Calculated properties

Task: estimate the r²SCAN result for trigonal In$_{2}$Sc$_{2}$N$_{3}$ in P$\bar{3}$m1, no. 164.
Answer: volume 13.9 Å³ per atom

Q: What does r²SCAN give for K4FeTe3 in C2/m?
A: The density is 2.85 g/cm³, the energy above competing phases is 141 meV/atom and the cohesive energy is 2.72 eV/atom.